First-principles data

Compound	Symmetry	System	Method	Remark	Result
cubic Ir₂ZnGe	#225	-	rev-vdW-DF2	-	density of states within about 0.2 eV of the Fermi level 0.392 states/eV per atom; mean Fermi velocity 3.789 10⁵ m/s; shear modulus (Hill average) 43.71 GPa; Young's modulus (Hill average) 123.1 GPa; elastic constant C11 258.3 GPa; elastic constant C12 207.7 GPa
cubic SbRh₃	#221	-2.4% biaxial strain in the (001) plane	HSE06 hybrid DFT	-	density of states within about 0.2 eV of the Fermi level 0.257 states/eV per atom; mean Fermi velocity 5.014 10⁵ m/s; energy relative to the unstrained cell 23.57 meV/atom; mean in-plane stress, positive in tension -10.99 GPa
orthorhombic SnGe₈Pb₃	#25	at 0.5 GPa	DFT (PBEsol)	-	longest distance from Ge to its first shell of neighbours 2.699 Å; change in volume -0.989 %
trigonal TaPt₂S₃Se₃	#156	-2.4% uniaxial strain along [1-100]	r²SCAN+D3(BJ)	-	lattice constant a 3.505 Å; lattice constant c 17.04 Å; density 8.158 g/cm³; mean distance to the nearest neighbour 2.448 Å; shortest distance from Pt to its first shell of neighbours 2.385 Å; longest distance from Pt to its first shell of neighbours 2.473 Å
rhombohedral HfSiC₂	#160	-	DFT (PBEsol)	doubtful	mean electron effective mass 0.45 electron masses
triclinic CsGeSeS₂	#1	-	DFT (PBEsol)	-	mean electronic relative permittivity 5.261; long-wavelength refractive index (mean over directions) 2.294
trigonal NbTi₃Sb₂P₂	#156	-	r2SCAN meta-GGA	-	volume 18.2 Å³ per atom
L12 CrPd₃	-	+4.5% shear strain between [110] and [001]	mBEEF	not the ground state	density of states within about 0.2 eV of the Fermi level 1.193 states/eV per atom; mean Fermi velocity 2.876 10⁵ m/s; spin polarisation near the Fermi level 38.06 %; largest spin moment on one atom 3.444 μB; energy relative to the unstrained cell 4.542 meV/atom; shear stress 3.297 GPa